DFT results

1. AlSb, Li at an interstitial site, with the pure elements as reservoirs: r2SCAN+rVV10 with HSE06 band edges (remark: a lower state may be missing; not checked against measurements) formation energy (E_F = E_g/2) -0.34 eV, defect charge state q (E_F at midgap) 1 e
2. Si2CN4 (space group Aea2, #41), Ar at an interstitial site, with the pure elements as reservoirs: r2SCAN with HSE06 band edges (remark: a lower state may be missing; not checked against measurements) formation energy (E_F = E_g/2) 1.07 eV, defect charge state q (E_F at midgap) 0.00 e
3. YAG (Y3Al5O12) (space group Ia-3d, #230), Gd atom occupying an Y lattice site, with the pure elements as reservoirs: rev-vdW-DF2 with HSE06 band edges (remark: the guest's 4f shell is frozen; not checked against measurements) formation energy (E_F = E_g/2) 0.36 eV, defect charge state q (E_F at midgap) 0.00 e
4. ordered Ga0.5Al0.5Sb (space group P-4m2, #115), Ta atom occupying an Al lattice site, an ordered alloy, in the growth that favours it most, with chemical potentials relative to the elements of -0.41 eV for Ta and -0.38 eV for Al: r2SCAN+rVV10 with HSE06 band edges (remark: not checked against measurements) formation energy (E_F = E_g/2) 2.90 eV
5. ordered Ga0.125Al0.875N (space group Cm, #8), Pd atom occupying an Al lattice site, an ordered alloy, on the 2a site with 4 N neighbours at a mean 1.90 Å, with the pure elements as reservoirs: r2SCAN with HSE06 band edges (remark: not checked against measurements) formation energy (E_F = E_g/2) 7.36 eV, defect charge state q (E_F at midgap) 0.00 e
6. rhombohedral Bi2Te3 (space group R-3m, #166), Er atom occupying a Bi lattice site, with the pure elements as reservoirs: r2SCAN+rVV10 with HSE06 band edges (remark: the guest's 4f shell is frozen; not checked against measurements) formation energy (E_F = E_g/2) -3.19 eV, defect charge state q (E_F at midgap) 0.00 e
7. ordered In0.25Al0.75P (space group P-43m, #215), K at an interstitial site, an ordered alloy, with the pure elements as reservoirs: rev-vdW-DF2 with HSE06 band edges (remark: a lower state may be missing; not checked against measurements) formation energy (E_F = E_g/2) 2.84 eV, defect charge state q (E_F at midgap) 1 e
8. Bi3SbTe6 (space group R-3m, #166), F atom occupying a Te lattice site, an ordered alloy, on the 3a site with 6 Bi neighbours at a mean 3.26 Å, with the pure elements as reservoirs: hybrid DFT (HSE06) (remark: not checked against measurements) formation energy (E_F = E_g/2) -1.94 eV, defect charge state q (E_F at midgap) 1 e, defect formation energy of the +1 charge state for E_F at the valence band edge -2.30 eV, defect formation energy of the -1 charge state for E_F at the valence band edge -1.06 eV
9. Dy2O3 (space group Ia-3, #206), Cu atom occupying a Dy lattice site, on the 8a site with 6 O neighbours at a mean 2.28 Å, in the growth that favours it most, with chemical potentials relative to the elements of -0.51 eV for Cu and -7.83 eV for Dy: r2SCAN with HSE06 band edges (remark: the guest's 4f shell is frozen; not checked against measurements) formation energy (E_F = E_g/2) 1.69 eV
10. ordered Ga0.875Al0.125As (space group F-43m, #216), W atom occupying a Ga lattice site, an ordered alloy, on the 4a site with 4 As neighbours at a mean 2.46 Å, with the pure elements as reservoirs: r2SCAN with HSE06 band edges (remark: not checked against measurements) formation energy (E_F = E_g/2) 3.36 eV, defect charge state q (E_F at midgap) 1 e
11. ordered Ga0.75Al0.25P (space group P-43m, #215), Zr atom occupying an Al lattice site, an ordered alloy, with the pure elements as reservoirs: hybrid DFT (HSE06) (remark: a hybrid suits this metal reservoir poorly; not checked against measurements) formation energy (E_F = E_g/2) 1.11 eV, defect charge state q (E_F at midgap) 1 e, defect formation energy of the +1 charge state for E_F at the valence band edge -0.04 eV, defect formation energy of the 0 charge state for E_F at the valence band edge 1.39 eV, defect formation energy of the -1 charge state for E_F at the valence band edge 3.50 eV
12. HfZrO4 (space group P21), Au on Hf's site, an ordered alloy, with the pure elements as reservoirs: r2SCAN with HSE06 band edges (remark: not checked against measurements) formation energy (E_F = E_g/2) 11.46 eV, defect charge state q (E_F at midgap) -1 e